DFT results

compound, symmetry, system, functional, remark, result
AlH2I* on Al/Rh-terminated RhAl(110), -, -, detailed balance with unit sticking on rev-vdW-DF2, "this method missed its lab check on binding energies; a bond is so stretched that an adsorbate may be little more than its pieces; some starts fell apart, so it may be short-lived", log10(k_d/s⁻¹) for desorption at 200 °C -17.3; log10(k_d/s⁻¹) for desorption at 300 °C -11.5; log10(k_d/s⁻¹) for desorption at 400 °C -7.5
Mg on Ga's site in free-standing monolayer GaS, -, -, r2SCAN+rVV10, not checked against measurements, formation energy when neutral (from hcp Mg and solid Ga) 0.16 eV
"freestanding (0001)-oriented α-Al2O3 (corundum structure, R-3c) film 8 cation layers thick", -, "indexing cell 4.8 Å × 4.8 Å × 13.0 Å, H2O uptake of 1 per 20 Å² per side", r2SCAN+rVV10, not checked against measurements; sensitive to the arrangement of H; the k-mesh can miss a band edge, ionisation energy I (mean of top and bottom faces) 7.54 eV; electron affinity averaged over both surfaces 1.69 eV; theoretical bandgap (counting any surface states) 5.8 eV
α-quartz germania, "P3121, No. 152", "oxygen-site fluorine, most stable geometry for each charge state", DFT-HSE06, not checked against measurements, "lowest principal elastic dipole moment at charge +1 and E_F = E_v (positive sign: defect expands the lattice) -1.8 eV; second-largest principal value of the elastic dipole tensor P_ij at q = +1 with the Fermi level at the valence band edge (positive sign for expansion) -0.3 eV; most positive principal value of the elastic dipole tensor for charge state +1, Fermi level pinned at the VBM (positive for an expansive defect) 1.6 eV"
Si dangling bond back-bonded to three O atoms near the SiO2/Si(110) interface, -, "4.3 Å into the amorphous SiO2 from interface 2, total charge 0, reaction: Si• + H2 → Si-H + H", DFT-r2SCAN, one path at one site in one model; the reactants have a lower arrangement; the products have a lower arrangement; the same calculation in HSE06 missed its lab check, "energy difference between final and initial states, E_f − E_i 0.18 eV"
BH-covered Ni(111), -, 0.85 nm² surface supercell, rev-vdW-DF2, -, φ (coverage 1.2 nm⁻²) 5.38 eV; average Bader charge per adsorbate at a coverage of 1.2 nm⁻² 0.07 e; φ (coverage 4.7 nm⁻²) 5.42 eV; average Bader charge per adsorbate at a coverage of 4.7 nm⁻² 0.10 e; φ (coverage 7.1 nm⁻²) 5.45 eV; average Bader charge per adsorbate at a coverage of 7.1 nm⁻² 0.11 e
dissociative electron capture by gaseous HfF3(OH) to give HfF2(OH)⁻ and atomic fluorine, -, -, CCSD(T)//ωB97X-D3(BJ), not checked against measurements, thermodynamic energy threshold E_thr at 0 K 5.91 eV
"hydroxylated MgO(111) with 13.1 bridging OH/nm², plus 2.2 adsorbed HF/nm²", -, "removal of one surface atom as H2O(g), surface unit cell of 0.92 nm²", RPBE//r2SCAN+rVV10, "not checked against measurements; a rebuilt layer, which a real surface needn't reach; an upper bound", "E_rem, lowest value among the sites found, any ligands sourced from the surface 0.26 eV"
hexagonal lanthana, "P-3m1, No. 164", molybdenum at an interstitial site, DFT-HSE06, -, "nearest-neighbour Mo–O distance, charge state +6 1.90 angstrom; nearest-neighbour Mo–O distance, charge state +4 2.07 angstrom; nearest-neighbour Mo–O distance, charge state +3 2.14 angstrom; nearest-neighbour Mo–O distance, charge state +2 2.24 angstrom; nearest-neighbour Mo–O distance, charge state +1 2.26 angstrom; nearest-neighbour Mo–O distance, charge state 0 2.29 angstrom"
gas-phase ion-pair formation e⁻ + AlCpH2 → AlCpH⁺ + H⁻ + e⁻, -, -, B2GP-PLYP-D3(BJ)//ωB97X-D3(BJ), not checked against measurements, thermodynamic energy threshold E_thr at 0 K 8.08 eV
subsurface interstitial P under the W(110) surface, -, "1.8 P atoms/nm², most stable site 2.15 to 4.3 Å deep", rev-vdW-DF2, -, wavenumber ν̃ of the lowest of three localised phosphorus vibrations in a static lattice 365 cm⁻¹; second lowest of the three P normal-mode frequencies in a rigid host 431 cm⁻¹; frozen-host frequency of the hardest of the three vibrational modes of the phosphorus atom 699 cm⁻¹
gaseous benzotriazole, -, -, B2GP-PLYP-D3(BJ)//ωB97X-D3(BJ), more diffuse functions might bind the anion more; the ion is at best metastable; a dipole-bound anion wouldn't show in this basis, adiabatic electron affinity (AEA) -0.20 eV
elementary step BH2F* + * → BHF* + H* on Mo(110), -, -, rev-vdW-DF2, -, B-H bond length in the transition state (breaking bond) 1.64 angstrom; TS imaginary mode frequency with a frozen slab (absolute value) 251 cm⁻¹; net QTAIM charge on the adsorbate in the transition state -0.82 e
Al7BN8, "Cm, No. 8", "boron-site magnesium, atomically ordered alloy, growth limit most favourable to defect formation, magnesium and boron chemical potentials of -0.85 and -1.72 eV, respectively, measured from the elements", r2SCAN with HSE06 band edges + a polaron self-interaction correction, the host itself is unstable; the chemical potentials are unsure; not converged with the cell's size; not checked against measurements, "defect formation energy ΔH_D,q (q = 0, E_F = E_V) -0.54 eV"
gas-phase reaction ZrCpCl3 → ZrCl3 + Cp, -, -, CCSD(T)//PBE0-D3(BJ), not checked against measurements, reaction enthalpy for bond cleavage at 298 K 421.1 kJ mol⁻¹
"electron-induced cleavage of a free Si(CF3)4 molecule into neutral Si(CF3)3, the CF3⁺ fragment ion and 2 outgoing electrons", -, -, ωB97M-V//ωB97X-D3(BJ), not checked against measurements, thermodynamic energy threshold E_thr at 0 K 12.56 eV
ruthenium metal (Ru), "P63/mmc, No. 194", "atomic hydrogen adsorbed on the (0001) surface, unreconstructed, with the B step (close-packed, with a triangular microfacet), on the vicinal (01-19) surface with terraces 10.5 Å wide on average, between A and B steps in turn, one H per 8.1 Å of step, with H at the step, bonded to 1 Ru of the terrace, 2 Ru of the step's foot and 1 Ru of the step's edge", DFT-PBEsol, not checked against measurements; on a coarse k-mesh; may be a saddle, site energy referenced to the most favourable position at the step 0.32 eV
gas-phase reaction Si(CH3)3(N(CH3)2) + SiH(OSiH3)3 → SiH(CH3)3 + Si(OSiH3)3(N(CH3)2), -, second reactant: a molecular model of a hydride; surface modeled: silica, PW6B95-D3(BJ)//ωB97X-D3(BJ), not checked against measurements, heat of reaction ΔH at 298 K -19.8 kJ mol⁻¹
gas-phase reaction Rh(allyl)3 + H2 → Rh(allyl)2H + propene, -, -, transition-state theory on CCSD(T)//PBE0-D3(BJ), not checked against measurements; oxidative addition wasn't searched, log10 of the rate per molecule in s⁻¹ at a co-reactant partial pressure of 100 Pa and 200 °C -7.5; log10 of the rate per molecule in s⁻¹ at a co-reactant partial pressure of 100 Pa and 300 °C -5.5; log10 of the rate per molecule in s⁻¹ at a co-reactant partial pressure of 100 Pa and 400 °C -4.1
"β-phase Si3N4(0001) (areal densities: OH 6.0 nm⁻², NH 6.0 nm⁻²)", -, "ordered monolayer of the silanetriol C12H12O3Si (O-H* + R-Si(OH)3 → O-Si(OH)2R* + H2O, R = biphenyl-4-yl), 1-molecule cell, 2 molecules/nm²", BEEF-vdW on rev-vdW-DF2 geometries, not checked against measurements; the silanes aren't cross-linked, energy change per molecule on reaction of the gas with the uncoated surface (negative if energy is released) -1.16 eV
amorphous SiO2 with 4.1 OH/nm², -, "reaction O-H* + MoCl5 → O-MoCl4* + HCl at a full inhibitor layer of HCOOH (bound by HCOOH + OH* → CHO2* + H2O; 4.1 per nm²), less one molecule per cell,, 1.45 nm² supercell, gas pressure 10 Pa", transition-state theory on rev-vdW-DF2//r2SCAN+rVV10, not checked against measurements; one patch of a glass that a learned potential made; the slab has a lower form; with estimated vibrations, "log10 of the site-normalized net reaction rate in s⁻¹ at 250 °C, with competing channels neglected -9.6; log10 of the site-normalized net reaction rate in s⁻¹ at 400 °C, with competing channels neglected -7.7; log10 of the site-normalized net reaction rate in s⁻¹ at 550 °C, with competing channels neglected -6.4"
"Ir(111), with a quarter layer of O in fcc hollows (2×2)", -, "C atom (bonded to 3 H and N; C-N 1.45 Å; one of 4 alike) of intact adsorbed ZrCp(NMe2)3, coverage 0.98 per nm²", RPBE ΔSCF on r2SCAN+rVV10 geometries, "not checked against measurements; the hole is probably overscreened in this small cell; a charge-transfer final state, so the main line may lie higher", "C 1s binding energy shift relative to C bonded to 3 H and N in gas-phase CpZr(NMe2)3, with the work function of the adsorbate-free surface added 0.33 eV"
gas-phase dissociative electron attachment e⁻ + ZnH(OEt) → ZnH⁻ + OEt, -, -, r2SCAN-D4//ωB97X-D3(BJ), not checked against measurements; a structure keeps a stray imaginary mode, thermodynamic energy threshold E_thr at 0 K 2.77 eV
amorphous In-Zn-O with In:Zn = 2:1, -, "O atom (bonded to 3 In; 3.10 Å from the defect) at interstitial H (charge -1; as H on metal; nearest metals In at 1.9 Å, In at 2.1 Å, In at 3.6 Å, In at 3.7 Å and In at 3.8 Å)", DFT-r2SCAN, "not checked against measurements; a learned potential made the glass; usually not the lowest form at this charge; without the cell's charged background, about 0.2 eV higher per unit of positive charge; with the core hole its sign may differ", "O 1s binding energy shift without final-state effects, relative to the O average in the defect-free film -0.27 eV; O 1s binding energy shift without final-state effects, relative to the same atom in the absence of the defect -0.07 eV"
Σ5 (210)[001] symmetric tilt grain boundary in rock-salt HfN, -, -, PBEsol with spin–orbit coupling + Landauer transport, the same calculation in r2SCAN missed its lab check on pure metals' clean boundaries, specific resistance 0.925 fΩ m²; average electron reflection coefficient 50.4 %; Landauer conductance per unit cross-sectional area 0.5446 ×10¹⁵ S/m²
gas-phase conversion of AlCl3 to Al(CH3O)Cl2 via protonolysis by CH3OH with release of HCl, -, -, CCSD(T)//ωB97X-D3(BJ), -, heat of reaction ΔH at 298 K 13.0 kJ mol⁻¹
the reaction N(CH3)2* → CH3NCH2* + H* on Si-terminated hexagonal MoSi2(10-11), -, -, r2SCAN+rVV10//rev-vdW-DF2, not checked against measurements, ΔE_rxn (species adsorbed separately) -0.21 eV
m-hafnia, -, "oxygen-site carbon, net charge +4, oxygen site of coordination number 3, defect symmetry C1", DFT-r2SCAN, -, mean separation of the defect's carbon atom from 2 neighbouring oxygen atoms 1.314 angstrom; total spin moment m_spin 0 μB
*CH3NCH2 → *CH3NCH + *H on C54-TiSi2(111) (Si-terminated), -, -, rev-vdW-DF2, -, C-H bond length in the transition state (breaking bond) 1.67 angstrom; TS imaginary mode frequency with a frozen slab (absolute value) 894 cm⁻¹; net QTAIM charge on the adsorbate in the transition state -1.61 e; ΔE_ZPE‡ for the forward reaction -0.16 eV
the intermediate in the aqueous cleavage of the Si-Si bond of Si(SiH3)(OH)2-SiH3 (a cluster model of silicon) by water, -, "3 further explicit waters, in pure water, direct path with no adduct; at this point: with the bond broken and a new group on the center", B3LYP-D4/C-PCM, -, Si–Si(leaving group) distance 4.114 angstrom
water-induced Ga–P bond scission in aqueous Ga(OH)2(H2O)-PH2 (a molecular model of GaP), -, "+2 explicit H2O, pure H2O, hydrolysis", B3LYP-D4/C-PCM, "this method missed its lab check; the metal has fewer neighbors than in many solids, so may react far more easily than its film; the metal may hold too few waters; ωB97M-V's barriers on metals are below measured ones", Gibbs free energy increase at 25 °C between the two points that define the ωB97M-V barrier 59.3 kJ mol⁻¹
Ge–Si bond oxidation in GeH(SiH3)F-SiH3 (SiGe model cluster) by aqueous HO2⁻, -, "explicit solvation by 3 extra waters, 1 molar etchant, oxidation in more than one elementary step", B3LYP-D4/C-PCM, this method missed its lab check; ωB97M-V's barriers for Ge and SiGe are far above those from measured etch rates, Gibbs free energy increase at 25 °C between the two points that define the ωB97M-V barrier 28.8 kJ mol⁻¹